First-principles data

We ran PBEsol on rescaled r2SCAN geometries on migration of the N interstitial in Ti (space group P63/mmc, hexagonal) (remark: the same calculation in r2SCAN missed its lab check on diffusivities) and found that its 3D migration energy barrier E_m without zero-point correction is 2.39 eV and its activation energy for three-dimensional migration including r2SCAN zero-point energy is 2.36 eV. We ran HISS on nitrogen incorporated in place of oxygen in an amorphous In-Zn-O network (In-to-Zn ratio of 1 to 3) (oxygen position formerly bound to three indium atoms at 2.08, 2.11 and 2.35 Å and one zinc atom at 2.15 Å) (remark: a learned potential made the glass; not checked against measurements, and a related check on crystals missed; a single hole may be bound too weakly; one site in one model) and found that its donor ionization energy (1+/0) is 0.08 eV, its acceptor level (0/1-) below E_c is 0.61 eV, its donor level (1+/0) above E_v is 2.94 eV and its acceptor ionization energy (0/1-) is 2.41 eV. When the elementary step MoO2Br2* + SiCl3* → MoO2Br* + SiBrCl3* on Si-terminated Mo3Si(110) is calculated with optB88-vdW//rev-vdW-DF2 (remark: this method puts whole depositions too far uphill; an adsorbed state has a lower form, perhaps behind a barrier), the surface reaction energy ΔE, each adsorbate in its own cell is 1.38 eV. When a surface O atom (bonded to Si, and to Al of the adsorbate; level with the adsorbate-free surface's top heavy atom; one of 2 alike) beside the adsorbed product of the step O-H* + O-AlCl2* → (O)2AlCl* + HCl (earlier: AlCl3 monomer binds at O-H and loses Cl as HCl) on (2×1)-reconstructed Si(100) surface with one Si–OH and one Si–H per dimer, all Si–OH on the same side of the row (θ = 0.85 nm⁻²) is calculated with r2SCAN+rVV10 (remark: the product may have lower forms), the bond distance R(O–Si) is 1.66 Å and the d(O–Al_ads) is 1.69 Å. We ran r2SCAN on r2SCAN+rVV10 geometries on reacted NEt3 (turned into C6H16N (with H from the slab, with no bond to the surface)) on amorphous SiO2 with 4.1 OH groups/nm² (θ = 0.69 nm⁻²) (remark: one small patch, and a learned potential made the glass; the surface is metastable, as it has a lower form; other products may be lower) and found that its change in vacuum level on adsorption (after minus before) is -0.56 eV. We ran optB88-vdW//rev-vdW-DF2 on an overlayer of OH species on the ZrSi2(021) slab terminated by Si atoms (bulk axes c < a < b) (supercell area of 0.92 nm²) (remark: not checked against measurements) and found that its average formation energy per adsorbed species at 1.1 per square nanometre, relative to H2O and H2 in the gas phase is -1.50 eV and its average formation energy per adsorbed species at 4.4 per square nanometre, relative to H2O and H2 in the gas phase is -1.31 eV. We ran rev-vdW-DF2//r2SCAN+rVV10 on the reaction 1/2 N2(g) → N(surface) on ruthenium (0001) surface, bare before adsorption, with 11.9 × 10¹⁴ N atoms/cm² adsorbed (0.76 nm² supercell) (remark: r2SCAN+rVV10 missed its lab check; a rebuilt layer, which a real surface needn't reach) and found that its integral reaction energy at this coverage, averaged from zero coverage is -0.29 eV and its ΔE_r averaged over the coverage interval starting at 7.9 nm⁻² and ending at this coverage is 0.48 eV. When substitutional Zr (ZrC) in cubic diamond (C) (charge-neutral) is calculated with r2SCAN + T-matrix and Boltzmann transport (remark: this method missed its lab check), the k_L (300 K, defect conc. 1e17 cm⁻³) is 2310 W/m·K, the κ_lat(300 K) at a defect concentration of 1×10¹⁸ cm⁻³ is 2110 W/m·K, the κ_lat(300 K) at a defect concentration of 1×10¹⁹ cm⁻³ is 1320 W/m·K and the k_ph (300 K, defect conc. 1e20 cm⁻³) is 409 W/m·K. We ran r2SCAN+rVV10//rev-vdW-DF2 on CH3NCH2* dissociation to CH3NCH* + H* at the (111) surface of rhodium (remark: not checked against measurements; the slab's lower magnetic state isn't used) and found that its surface reaction energy ΔE, each adsorbate in its own cell is -0.37 eV. When the gas-phase reaction Hf(iBu)(OMe)3 → HfH(OMe)3 + Me2C=CH2 is calculated with transition-state theory on r2SCAN-D4//PBE0-D3(BJ) (remark: not checked against measurements), the common logarithm of the unimolecular rate coefficient in the high-pressure limit (s⁻¹), 200 °C is -0.7, the common logarithm of the unimolecular rate coefficient in the high-pressure limit (s⁻¹), 300 °C is 1.8 and the common logarithm of the unimolecular rate coefficient in the high-pressure limit (s⁻¹), 400 °C is 3.5. We ran r2SCAN ΔSCF on an In atom (with a share of the trapped electrons; neighbours O at 2.10, 2.11, 2.21 and 2.32 Å; nearest metal In at 2.96 Å; 1.51 Å from the defect) at an O vacancy (charge 0; the missing O was bonded to 3 In; nearest metals In at 1.5 Å, In at 2.0 Å, In at 2.3 Å, In at 3.4 Å and In at 3.6 Å) in amorphous In2O3 (remark: not checked against measurements; a learned potential made the glass; it may ionize in a larger cell) and found that its In 3d core-level shift (CLS) from the mean In binding energy in the pristine film is -0.51 eV. When CN* ⟶ C* + N* on TaSi2(10-12) with Si termination is calculated with optB88-vdW//rev-vdW-DF2 (remark: not checked against measurements; the surface itself rearranges), the surface reaction energy ΔE, each adsorbate in its own cell is -0.63 eV. We ran rev-vdW-DF2 on HNMe2 adsorbed on bare Co(0001) (coverage 1.19 per nm², intact) and found that its closest bonding distance of adsorbate N to surface Co is 2.13 Å. When the Al interstitial (Al_i) in NNb2 (space group P-31m, trigonal) is calculated with PBEsol on r2SCAN geometries (remark: not checked against measurements; it pushes an atom of N off its site), the E_sol(Al) vs. bulk Al is 5.17 eV. We ran DFT (LDA) on w-GaN:Gd with Gd at 33.3% of cation sites (zero stress, single Ga32Gd16N48 SQS, homogeneous polarization switching via the nonpolar h-BN-like phase) (remark: the same calculation in r2SCAN+rVV10 missed its lab check; real films switch at far lower fields) and found that its homogeneous-switching coercive field from the path's steepest slope, forward is 23.9 MV/cm and its backward intrinsic coercive field (maximum-slope estimate from the switching path) is 25.2 MV/cm. We ran DFT-r2SCAN on an O atom (bonded to 3 In and 1 Ga; 3.55 Å from the defect) at an O vacancy holding two H (charge +2; as one H on metal and a hydroxyl; the missing O was bonded to 1 In and 2 Zn; nearest metals Zn at 1.9 Å, In at 2.2 Å, Zn at 2.4 Å, In at 3.1 Å and Zn at 3.6 Å) in a-InGaZnO (In:Ga:Zn = 2:1:3) (remark: such values missed their lab check; a learned potential made the glass) and found that its C_Q(¹⁷O) is -3.34 MHz and its η_Q is 0.62. When an O atom (bonded to H and O) of intact adsorbed H2O2 on clean (110)-oriented NiAl surface (θ = 1.08 nm⁻²) is calculated with RPBE ΔSCF on r2SCAN+rVV10 geometries (remark: not checked against measurements; at best metastable, as a reacted form is lower), the O 1s core-level shift relative to O bonded to H and O in gas-phase H2O2 (adsorbate-free surface's work function added) is -4.67 eV. We ran r2SCAN + Landauer transport on Ag at the Σ3 (112)[1-10] coherent twin boundary in bcc Mo (substitutional (Mo replaced), solute loading 8.22 atoms per nm²) (remark: this method missed its lab check on pure metals' clean boundaries; the solute changed the boundary's structure; may not be converged) and found that its solute contribution to the specific grain boundary resistance is 0.399 fΩ m², its area-normalized resistance is 1.06 fΩ m², its electron reflection coefficient R (mean) is 55.9 % and its Landauer G/A is 0.5279 ×10¹⁵ S/m². When the gas-phase reaction RuO4 + SiCl(OSiH3)3 → RuO3(OSi(OSiH3)3)Cl (second reactant: a molecular model of a chloride; surface modeled: silica) is calculated with PW6B95-D3(BJ)//ωB97X-D3(BJ) (remark: not checked against measurements), the ΔH‡(298 K) relative to separated reactants on the singlet surface is 115.4 kJ/mol. We ran DFT-PBEsol on a (001) TiO2/ZrO2 SL (anatase) (3 and 1 cation planes in turn, stress-free, space group C2, the ideal anatase cell's axes a ≤ b, single domain at 0 K and fixed strain) (remark: the same calculation in r2SCAN+rVV10 missed its lab check; the cell is polar, so this may be a frozen ferroelectric's response) and found that its lowest principal static dielectric constant is 22.4, its intermediate principal value of the static permittivity tensor is 59.7 and its static dielectric constant ε_s (largest principal component) is 69.6. We ran HSE06 on r2SCAN geometries on the anion-centered coherent twin boundary (CTB) on (111) in PbS (space group Fm-3m, cubic) (with a periodicity of 31 Å) (remark: not checked against measurements) and found that its theoretical bandgap narrowing is 0.067 eV, its valence band edge shift with respect to the perfect crystal is 0.037 eV, its ΔE_c relative to the perfect crystal (positive = higher in energy) is -0.030 eV and its theoretical E_g without the fault is 0.871 eV. When the aqueous reaction H3PO4 + Ge(OH)(GeH3)3 → H2O + P(O)(OH)2(OGe(GeH3)3) (undissociated molecules at 1 mol/L in pure water, no explicit solvent) is calculated with ωB97M-V/C-PCM//B3LYP-D4 (remark: checked against only a few measurements), the Gibbs free energy change for the reaction at 25 °C is -5.3 kJ/mol. When an O atom (bonded to 1 In and 2 Ga at 1.85 to 2.17 Å) in amorphous In-Ga-O with In:Ga = 1:2 (pristine, quenched model 1) is calculated with DFT-r2SCAN (remark: such values missed their lab check; a learned potential made the glass), the C_Q(¹⁷O) is 6.17 MHz and the η_Q is 0.06. We ran PBEsol ΔSCF on r2SCAN+rVV10 geometries on a surface Ti atom (bonded to 8 Si, and to F of the adsorbate; 0.2 Å above the adsorbate-free surface's top heavy atom) beside reacted octafluorocyclobutane (split into F (on Ti), C4F5 (on Ti) and 2 × F (on Si and Ti)) on clean C54-TiSi2(001) (θ = 0.64 nm⁻²) (remark: its lab check passed, but had no case like this; the thin slab distorts; the surface is metastable, as it has a lower form; its calibration, in a metal, may not carry over; other products may be lower) and found that its Ti 2p3/2 core-level binding energy relative to E_F (calibrated against one experimental peak) is 454.37 eV. We ran rev-vdW-DF2 on gamma-Ni31Si12 and found that its minimum Ni-Ni distance is 2.377 Å and its minimum Ni-Si distance is 2.240 Å. When substitutional NH on the Se site in a freestanding 2H-WSe2 monolayer is calculated with rev-vdW-DF2 (remark: a lower bound, as the guest's own compounds aren't counted; not checked against measurements), the formation energy of the defect in its neutral state, W-rich, with N from N2 gas and H from H2 gas is -1.06 eV and the formation energy of the defect in its neutral state, Se-rich, with N from N2 gas and H from H2 gas is -0.32 eV. When the aqueous cleavage of the Si-O bond of Si(OH)3-OCH3 (a cluster model of deposited SiO2) by HF (with 3 extra explicit water molecules and 1 M etchant, via an associative route) is calculated with ωB97M-V/C-PCM//B3LYP-D4 (remark: this method missed its lab check), the ΔG of the product complex vs. separated reactants (25 °C) is -6.0 kJ/mol. We ran LAK on r2SCAN geometries on an O atom (bonded to 3 In and 1 Zn; 3.75 Å from the defect) at interstitial H (charge -1; as a hydroxyl; nearest metals Ga at 2.5 Å, In at 2.5 Å, In at 2.6 Å, In at 2.7 Å and Zn at 2.8 Å) in amorphous In-Ga-Zn oxide (In:Ga:Zn = 1:1:4) (remark: such values missed their lab check; a learned potential made the glass; it may ionize in a larger cell; metals trap two of the electrons, and in HSE06 such forms are almost never as stable as charge +1; includes a lasting rearrangement of the glass) and found that its C_Q(¹⁷O) is -1.89 MHz. When antipolar orthorhombic (Pbca) HfO2 with Ce on 25% of the cation sites (stress-free, one quasi-random Hf24Ce8O64 cell) is calculated with HSE06 on r2SCAN+rVV10 geometries (remark: not checked against measurements), the highest occupied level relative to that of the polar Pca2_1 phase, aligned at the anions is -0.10 eV and the anion-aligned conduction band edge, with the polar Pca21 phase's conduction band edge as zero is 0.00 eV. When an O atom (bonded to 3 In and 1 Zn; 3.52 Å from the defect) at an O vacancy (charge +2; the missing O was bonded to 4 In; nearest metals In at 2.3 Å, In at 2.4 Å, In at 2.4 Å, In at 2.8 Å and In at 3.4 Å) in a-InGaZnO (In:Ga:Zn = 10:1:1) is calculated with HSE06 on r2SCAN geometries (remark: such values missed their lab check; a learned potential made the glass), the C_Q(¹⁷O) is 3.16 MHz. When the gas-phase reaction CH3CH(CH3)NCHCHO → CH3C(CH3)NCHCHO + H is calculated with ωB97M-V//PBE0-D3(BJ) (remark: not checked against measurements), the reaction enthalpy at 298 K is 320.4 kJ/mol. When randomly placed interstitial O atoms in IrSi (space group Pnma) (3.0 per 100 lattice sites) is calculated with r2SCAN on PBEsol geometries, the DOS at E_F is 0.28 states/(eV atom).